Calculated properties

According to DFT (r2SCAN), a (001)-oriented YZrRh₂ surface in Amm2, orthorhombic has a surface energy γ of 1.25 J/m2. At the DFT (r2SCAN) level, a (0001)-oriented PbCd₃Ti₄O₁₂ surface in R3̄, rhombohedral shows a surface energy γ of 0.03 J/m2. According to DFT (r2SCAN), a (210)-oriented B2 HfCo surface in Pm3̄m, cubic has a surface energy γ of 2.52 J/m2. According to DFT (r2SCAN), the (-221) surface of MgMo9Zn7Al18Ge in P1 has a surface energy γ of 1.75 J/m2. At the r²SCAN+rVV10 level, a (110)-oriented Sr₃Sn₄Se surface in I4/mcm, tetragonal shows a surface energy γ of 0.72 J/m2. At the DFT (r2SCAN) level, a (101)-oriented orthorhombic perovskite calcium hafnate surface shows a surface energy γ of 1.42 J/m2. At the DFT (r2SCAN) level, the (110) surface of Cd3Sn in Pm-3m shows a surface energy γ of 0.34 J/m2. At the r²SCAN+rVV10 level, a (102)-oriented NaAgSnTe₂ surface in Pnma, orthorhombic shows a surface energy γ of 0.34 J/m2. According to r²SCAN+rVV10, the (10-14) surface of ScNbC2 in R-3m has a surface energy γ of 1.80 J/m2. At the DFT (r2SCAN) level, the (10-10) surface of LaNi6Ge4 in P-6m2 (no spin) shows a surface energy γ of 1.53 J/m2. According to DFT (r2SCAN), the (010) surface of Zr3GaN in Cmcm has a surface energy γ of 2.18 J/m2. At the r²SCAN+U+rVV10 level, a (201)-oriented NaNi₂CoO₆ surface in Cm, monoclinic (ISPIN = 1) (remark: may be polar) shows a surface energy γ of 1.42 J/m2. At the DFT (r2SCAN) level, a (001)-oriented ordered NaHf₀.₇₅Ti₂.₂₅N₄ surface in Pm, monoclinic shows a surface energy γ of 1.08 J/m2. According to r²SCAN+U+rVV10, a (110)-oriented surface of tenorite (copper(II) oxide) has a surface energy γ of 1.70 J/m2. According to r²SCAN+rVV10, a (112̄)-oriented PtGe₂Si₃As₂ surface in P1̄, triclinic has a surface energy γ of 1.21 J/m2. According to DFT (r2SCAN), a (110)-oriented ordered Ta₀.₅Nb₀.₅Re surface in Fm3̄m, cubic has a surface energy γ of 3.31 J/m2. According to DFT (r2SCAN), a (100)-oriented V₃Be₂Si surface in Cmcm, orthorhombic has a surface energy γ of 3.16 J/m2. At the DFT (r2SCAN) level, the (100) surface of SrCa3O4 in Cmmm shows a surface energy γ of 0.71 J/m2. According to DFT (r2SCAN), the (010) surface of LaY3Hf2Ta2N10 in P1 has a surface energy γ of 1.51 J/m2. According to r²SCAN+rVV10, the (312) surface of Ga5SbAs4 in I-4 has a surface energy γ of 0.81 J/m2. At the DFT (r2SCAN) level, the (110) surface of Nb15MoCo16Ge12Si4 in I-43m (no spin) shows a surface energy γ of 2.57 J/m2. At the DFT (r2SCAN) level, a (021)-oriented β-zinc pyrovanadate surface shows a surface energy γ of 0.55 J/m2. According to r²SCAN+rVV10, a (202̄3)-oriented CsBiTe₂ surface in P6₃/mmc, hexagonal has a surface energy γ of 0.36 J/m2. At the DFT (r2SCAN) level, a (110)-oriented CaLaAlO₄ surface in I4mm, tetragonal shows a surface energy γ of 1.36 J/m2.